Calculated properties

With PBEsol ΔSCF on r²SCAN+rVV10 geometries, we obtain for a surface Hf atom (bonded to 6 O, and to F of the adsorbate; 1.6 Å below the adsorbate-free surface's top heavy atom) beside reacted HF (split into F (on Hf) and H (on N)) on aminated m-HfO2(001) with 3.8 bridging NH2/nm² and 3.8 bridging OH/nm² (surface concentration Γ = 0.95 nm⁻²) (remark: its lab check passed, but had no case like this; the surface is metastable, as it has a lower form; other products may be lower; less sure for a transition metal in a compound) a core-level Hf 4f7/2 binding-energy shift (relative to the substrate's own line) of 0.24 eV.

Calculations on a Si dangling bond (backed by three O) near the interface of SiO2 on Si0.5Ge0.5(001) strained to Si (3.6 Å into the amorphous SiO2 from interface 2, total charge 0, reaction: Si• + H2S → Si-SH + H) with HISS (remark: one path at one site in one model; not checked against measurements) yield a forward barrier of 0.21 eV, a reverse barrier of 0.16 eV and a reaction energy (final less initial state) of 0.06 eV.

Calculations on interstitial O at the As core of the perfect 60° dislocation in GaAs (space group F-43m) (Burgers vector 1/2⟨110⟩, line along ⟨110⟩, glide plane (111), core structure: glide set, with a 5/7 ring and a single period, one defect per 16.0 Å of line) with HSE06 on r²SCAN geometries (remark: the same calculation in r2SCAN missed its lab check in Si) yield a binding energy to the dislocation (positive if they attract, charge 0) of 1.07 eV.

With r2SCAN, we obtain for sulfur incorporated on the carbon sublattice next to vanadium incorporated on the silicon sublattice in 4H-SiC (4H polytype, charge 0, Cs but nearly C3v symmetry, atom: the defect's S, with 3 Si and 1 V as neighbours) a single-atom (Einstein) wavenumber (stiffest axis, with all other atoms held) of 408 cm-1, a single-atom (Einstein) wavenumber (middle axis, with all other atoms held) of 405 cm-1 and a single-atom (Einstein) wavenumber (softest axis, with all other atoms held) of 393 cm-1.

With vdW-DF2, we obtain for (dimethylamino)silane on clean Ru(10-10) (coverage 1.09 per nm², reacted: split into SiC2H6N (on Ru) and 3 × H (on Ru), 3 Si-H bonds opened) a shortest bond from adsorbate Si to surface Ru of 2.49 Å.

With r2SCAN, we obtain for boron trapped by the aluminum vacancy in Al1 C1 Ta2 (space group P63/mmc) (B neighbouring 4 Al and 6 Ta, vacancy creation included, B dissolved from rhombohedral α-B, Al removed to its elemental phase) (remark: not checked against measurements) a solution energy (without zero-point energy) of 2.58 eV.

Calculations on a silicon–vacancy defect pair (Si_Ga–V_As) in CuAu-I ordered In0.5Ga0.5As (space group P-4m2) (In and Ga in alternate (001) planes (the real alloy is mostly random), charge 0, atom: In with 3 As at 2.69 to 2.76 Å and 1 In at 2.95 Å, 2.1 Å from the defect) with r²SCAN ΔSCF (remark: such values missed their lab check, which had only other elements; one k-point can split like atoms by about 0.3 eV) yield a core-level In 3d binding-energy shift (relative to the perfect crystal) of -0.15 eV, an initial-state part of the In 3d shift (relative to the perfect crystal) of -0.01 eV and a final-state (screening) part of the In 3d shift (relative to the perfect crystal) of -0.14 eV.

Calculations on a shorted capacitor of polar (Pca21) HfO2 (001) between RuAl(110) electrodes (8 cation planes thick, CsCl-type RuAl strained to fit the film, abrupt single-domain model, polarization counted from cubic fluorite, polarized from bottom to top, with one O moved from the film's outermost layer into the electrode at the top interface, one per 79 Å², neutral cell, planes counted from the interface that the polarization points away from) with r²SCAN+rVV10 (remark: not checked against measurements) yield a density of states at the Fermi level in cation plane 1 of 0.066 per eV per cation, a density of states at the Fermi level in cation plane 2 of 0.0032 per eV per cation, a density of states at the Fermi level in cation plane 3 of 0.00023 per eV per cation, a density of states at the Fermi level in cation plane 4 of 1.9e-05 per eV per cation, a density of states at the Fermi level in cation plane 5 of 3.2e-05 per eV per cation and a density of states at the Fermi level in cation plane 6 of 0.00041 per eV per cation.

With LAK on r²SCAN geometries, we obtain for a Zn atom (bonded to 4 O; 3.48 Å from the defect) at interstitial H (charge -1; as a hydroxyl; nearest metals Zn at 2.4 Å, Ga at 2.4 Å, Ga at 2.6 Å, Ga at 2.8 Å and Zn at 3.1 Å) in a-InGaZnO (In:Ga:Zn = 1:3:6) (remark: such values missed their lab check; a learned potential made the glass; metals trap two of the electrons, and in HSE06 such forms are almost never as stable as charge +1) a quadrupole coupling C_Q of ⁶⁷Zn of -19.6 MHz.

Calculations on Mo(N(CH3)2)4 adsorbed on Mo(321) precovered with 5.4 Si per nm² (1.67 nm² cell) with rev-vdW-DF2 (remark: this method missed its lab check on clean surfaces) yield an adsorption energy (negative if bound) of -1.28 eV.

With r²SCAN+rVV10, we obtain for the band of the bend of OH bonded to two Al (mixed with the Si-O stretch of O bonded to two Al and Si; the higher in wavenumber of 2 such; 7 modes per cell) at the reacting site before the step O-SiMe3* + ZnEt2 → O-ZnEt* + SiMe3Et (earlier: SiMe3(NMe2) binds at O-H and loses NMe2 as HNMe2) on surface-hydroxylated α-Al2O3(0001) with bridge-bonded OH at an areal density of 15.3 nm⁻² (cell area 1.4 nm²) (remark: such values missed their lab check in r2SCAN+rVV10) a harmonic wavenumber (intensity-weighted mean) of 923 cm-1 and a harmonic wavenumber with D in place of H of 720 cm-1.

With r²SCAN+rVV10, we obtain for GaMe3 adsorbed on bare Si(111), with adatoms and rest atoms (2×2) (intact molecule, surface coverage 0.65 nm^-2) (remark: this method missed its lab check; at best metastable, as a reacted form is lower in r2SCAN+rVV10) an adsorption energy (negative if bound) of -1.03 eV.

Calculations on a single Mn adatom on Os(0001) with transition-state theory on r²SCAN+rVV10 (remark: this method missed its lab check on barriers) yield a rate per path of hopping in the easiest direction (25 °C) of 1e+09 s⁻¹, a rate per path of hopping in the easiest direction (100 °C) of 4.9e+09 s⁻¹, a rate per path of hopping in the easiest direction (250 °C) of 2.9e+10 s⁻¹ and a rate per path of hopping in the easiest direction (400 °C) of 7.9e+10 s⁻¹.

Calculations on an N atom (in C6H18N3Ti; bonded to 2 C and Ti; one of 3 alike) of the adsorbed product of the step Ge-H* + Ti(NMe2)4 → Ge-Ti(NMe2)3* + HNMe2 on Ge(100)-(2×1) with two H atoms per dimer, one at each end (surface concentration Γ = 0.78 nm⁻²) with PBEsol ΔSCF on r²SCAN+rVV10 geometries (remark: not checked against measurements; the product may have lower forms) yield a core-level N 1s binding-energy shift (relative to N bonded to 2 C and Ti in gaseous Ti(NMe2)4) of 0.05 eV.

With DD-r²SCAN, we obtain for Sb on Hf's site in HfSiO4 (space group I41/amd) (net spin 1 μB at charge -4 and 0 μB at charge -5) (remark: one charge is never the lowest (negative U); it has rearranged away from the named sites; an unsure charge correction; such barriers missed their lab check, and real ones can be far lower) a classical capture barrier from the configuration-coordinate curves (electron capture at charge -4) of 0.00 eV and a Marcus capture barrier (electron capture at charge -4) of 0.00 eV.

With r2SCAN, we obtain for Ni migration by the interstitial mechanism in cubic Y2O3 (space group Ia-3) (path: the lowest for long-range travel, charge 0) (remark: not checked against measurements) a lowest principal value of the saddle's elastic dipole less the ground state's orientation average (positive if it expands the crystal) of -8.2 eV, a middle principal value of the saddle's elastic dipole less the ground state's orientation average (positive if it expands the crystal) of -3.6 eV and a highest principal value of the saddle's elastic dipole less the ground state's orientation average (positive if it expands the crystal) of 0.4 eV.

With r2SCAN, we obtain for sulfur diffusing interstitially in Si3 Ti5 (space group P63/mcm) (highest TS for [001] diffusion, S–Ti coordination number 3) a Bader charge of S of -1.33 e and a Bader volume of S of 20.0 Å³.

With HSE06 on r²SCAN geometries, we obtain for a Zn atom (bonded to 3 O at 1.87 to 1.92 Å) in a-GaZnO (Ga:Zn = 1:2) (pristine, quenched model 7) (remark: such values missed their lab check; a learned potential made the glass) a quadrupole coupling C_Q of ⁶⁷Zn of 51.8 MHz.

Calculations on gaseous Sb(SH)3 (name: tris(sulfanyl)antimony) with binary-encounter-Bethe (BEB) theory on G0W0 levels//ωB97X-D3(BJ) (remark: this method missed its lab check) yield a peak total electron-impact ionization cross section of 17.9 Å².

Calculations on a gallium–gallium defect pair (Ga_In–Ga_In) in bixbyite In2O3 (net charge +1, electron spin 1/2, host In sites with 6 bonds to O averaging 2.18 Å and 6 averaging 2.19 Å, symmetry close to C1) with r²SCAN on HSE06 geometries yield a net spin on all the Ga atoms of -0.01 electrons, a net spin on all the In atoms of -0.02 electrons and a net spin on all the O atoms of 1.03 electrons.

With r²SCAN+rVV10, we obtain for (V + N)-doped rutile TiO2 (16-f.u. cell, 1 Ti replaced with V, 1 O replaced with N) (stress-free Cm structure, most stable atomic arrangement found) (remark: not checked against measurements) a share of O in the valence band edge of 0.86, a share of N in the valence band edge of 0.06, a share of V in the conduction band edge of 0.48, a share of Ti in the conduction band edge of 0.44 and a share of O in the conduction band edge of 0.07.

With ωB97M-V/SMD//B3LYP-D4, we obtain for the HF/H3O⁺ etching of the Si-H bond of the SiH2(GeH3)-H cluster (model for SiGe) in water (direct reaction with 1 M pre-associated etchant without forming an adduct, 3 extra explicit solvent waters) (remark: this method missed its lab check) a gas-phase electronic part of the Gibbs energy barrier at 25 °C of 55.7 kJ/mol, a continuum solvation part of the Gibbs energy barrier at 25 °C of -10.7 kJ/mol, a zero-point part of the Gibbs energy barrier at 25 °C of 3.5 kJ/mol, a thermal enthalpy part of the Gibbs energy barrier at 25 °C of 0.1 kJ/mol and an entropic (-TΔS) part of the Gibbs energy barrier at 25 °C of 49.4 kJ/mol.

Calculations on In (space group I4/mmm) (bct, sheared along [100] on (011), all other stress components zero) with r2SCAN (remark: in r2SCAN the structure is unstable, or nearly so, even before it's strained; past the peak, where the crystal may have given way) yield a volume change (at 7.9% shear strain) of 0.5 %.

With RPBE//r²SCAN+rVV10, we obtain for the reaction GeH4(g) + NH2* → NH(GeH3)* + H2(g) (exchange with a surface group; the two bonds swap partners) at a surface Al atom on H-passivated AlN(0001), except at the reaction site (θ_H = 0.75 ML, neighbouring Al site occupied by H, cell area 1.00 nm²) (remark: not checked against measurements; a higher saddle may lie on the way; a lower path may exist; the surface rearranged as it relaxed) an activation barrier (from the adsorbed state) of 3.20 eV, a transition-state energy (relative to the separated reactants) of 2.95 eV and a reverse barrier (from the adsorbed products) of 2.44 eV.